Formula  Space group  Method  Mean distance between the palladium site and the 9 closest atoms [angstrom]
HfZrSiPd  Pm  r²SCAN  2.814